We ran hybrid DFT (HSE06) on the complex formed by a Cu interstitial and a substitutional C impurity at the O site (Cu_i–C_O) in α-Al2O3 (energetically preferred configuration in each charge state) (remark: the spin is unsure; the supercell may bias an open shell's anisotropy; not checked against measurements) and found that its P_min (q = +1, EF at VBM), lowest principal value of the elastic dipole tensor Pij (P > 0 for expansion) is 14.0 eV, its middle of the three eigenvalues of the elastic dipole P, charge state q = +1, Fermi level pinned at the VBM, P > 0 for expansion is 16.1 eV and its maximum eigenvalue of the elastic dipole tensor Pij for q = +1 and EF = E_VBM (positive = expansive) is 40.6 eV.
We ran DFT (r2SCAN) on the complex formed by an O-site vacancy and a substitutional Zr impurity at the Si site (V_O–Zr_Si) in alpha-quartz SiO2 (space group P3221) (energetically preferred configuration in each charge state) (remark: the supercell may bias an open shell's anisotropy; not checked against measurements) and found that its P_min (q = -1, EF at VBM), lowest principal value of the elastic dipole tensor Pij (P > 0 for expansion) is -0.4 eV, its middle of the three eigenvalues of the elastic dipole P, charge state q = -1, Fermi level pinned at the VBM, P > 0 for expansion is 5.2 eV and its maximum eigenvalue of the elastic dipole tensor Pij for q = -1 and EF = E_VBM (positive = expansive) is 7.7 eV.
We ran DD-r²SCAN on Te on Si's site next to a vacancy of Si in diamond cubic Si (space group Fd-3m) (in its lowest form at each charge) (remark: the spin is unsure) and found that its P_min (q = 0), lowest principal value of the elastic dipole tensor Pij (P > 0 for expansion) is -3.8 eV, its middle principal value of the elastic dipole tensor Pij at q = 0 (positive = expands the crystal) is -3.8 eV and its largest principal value of the elastic dipole tensor in charge state 0 (positive for lattice expansion) is 2.2 eV.
When the complex formed by a substitutional Be atom and a substitutional Be atom (Be_C–Be_C) in diamond (C) (energetically preferred configuration in each charge state) is calculated with DD-r²SCAN, the P_min (q = 0), lowest principal value of the elastic dipole tensor Pij (P > 0 for expansion) is 1.7 eV, the middle principal value of the elastic dipole tensor Pij at q = 0 (positive = expands the crystal) is 25.4 eV and the largest principal value of the elastic dipole tensor in charge state 0 (positive for lattice expansion) is 25.4 eV.